| Compound | Symmetry | Theory | Result |
|---|---|---|---|
| AlPdSr | Pnma, orthorhombic | r²SCAN | absorptive part of the interband relative permittivity at 3 eV 5.8; absorptive part of the interband relative permittivity at 5 eV 3.5 |
| Al7Au2Zr3 | R-3m, rhombohedral | r²SCAN | absorptive part of the interband relative permittivity at 3 eV 17; absorptive part of the interband relative permittivity at 5 eV 11 |
| ordered HgTe0.75S0.25 | R3m, rhombohedral | r2SCAN+rVV10 | absorptive part of the interband relative permittivity at 0.5 eV 3.7; absorptive part of the interband relative permittivity at 0.75 eV 3.5; absorptive part of the interband relative permittivity at 1 eV 4.9; absorptive part of the interband relative permittivity at 1.25 eV 4.9; absorptive part of the interband relative permittivity at 1.5 eV 5.1; absorptive part of the interband relative permittivity at 2 eV 10 |
| MgZrAl | P-62m | r²SCAN | absorptive part of the interband relative permittivity at 3 eV 13; absorptive part of the interband relative permittivity at 5 eV 8.6 |
| Ca4N8TaZr3 | R-3m, rhombohedral | r²SCAN | absorptive part of the interband relative permittivity at 3 eV 7.6; absorptive part of the interband relative permittivity at 5 eV 3.0 |
| AlMnRuV | P4mm, tetragonal | r²SCAN | absorptive part of the interband relative permittivity at 0.5 eV 32; absorptive part of the interband relative permittivity at 0.75 eV 24; absorptive part of the interband relative permittivity at 1 eV 16; absorptive part of the interband relative permittivity at 1.25 eV 18; absorptive part of the interband relative permittivity at 1.5 eV 27; absorptive part of the interband relative permittivity at 2 eV 30 |
| Cu3La2Pd | Pmm2, orthorhombic | r²SCAN | absorptive part of the interband relative permittivity at 3 eV 11; absorptive part of the interband relative permittivity at 5 eV 5.4 |
| Cu2Ni9Zn | P4/mmm, tetragonal | r²SCAN | absorptive part of the interband relative permittivity at 3 eV 9.8; absorptive part of the interband relative permittivity at 5 eV 7.4 |
| Au2PdZn6 | Immm, orthorhombic | r²SCAN | absorptive part of the interband relative permittivity at 0.5 eV 68; absorptive part of the interband relative permittivity at 0.75 eV 49; absorptive part of the interband relative permittivity at 1 eV 41; absorptive part of the interband relative permittivity at 1.25 eV 29; absorptive part of the interband relative permittivity at 1.5 eV 19; absorptive part of the interband relative permittivity at 2 eV 9.7 |
| Al2InY2 | P4/mbm, tetragonal | r²SCAN | absorptive part of the interband relative permittivity at 3 eV 14; absorptive part of the interband relative permittivity at 5 eV 7.5 |
| As2C2HfNb3 | P3m1, trigonal | r²SCAN | absorptive part of the interband relative permittivity at 0.5 eV 49; absorptive part of the interband relative permittivity at 0.75 eV 29; absorptive part of the interband relative permittivity at 1 eV 30; absorptive part of the interband relative permittivity at 1.25 eV 31; absorptive part of the interband relative permittivity at 1.5 eV 29; absorptive part of the interband relative permittivity at 2 eV 22 |
| NbSnY | P4/nmm, tetragonal | r²SCAN | absorptive part of the interband relative permittivity at 0.5 eV 17; absorptive part of the interband relative permittivity at 0.75 eV 15; absorptive part of the interband relative permittivity at 1 eV 17; absorptive part of the interband relative permittivity at 1.25 eV 21; absorptive part of the interband relative permittivity at 1.5 eV 25; absorptive part of the interband relative permittivity at 2 eV 18 |
| BHf2In | P6_3/mmc, hexagonal | r²SCAN | absorptive part of the interband relative permittivity at 3 eV 13; absorptive part of the interband relative permittivity at 5 eV 8.6 |
| Nb6RuZn | I4/mmm, tetragonal | r²SCAN | absorptive part of the interband relative permittivity at 0.5 eV 106; absorptive part of the interband relative permittivity at 0.75 eV 89; absorptive part of the interband relative permittivity at 1 eV 63; absorptive part of the interband relative permittivity at 1.25 eV 42; absorptive part of the interband relative permittivity at 1.5 eV 39; absorptive part of the interband relative permittivity at 2 eV 29 |
| RuSn2Th6 | P-62m, hexagonal | r²SCAN | absorptive part of the interband relative permittivity at 3 eV 14; absorptive part of the interband relative permittivity at 5 eV 7.3 |
| Ca2La2Pd3 | R-3m, rhombohedral | r²SCAN | absorptive part of the interband relative permittivity at 3 eV 6.1; absorptive part of the interband relative permittivity at 5 eV 6.6 |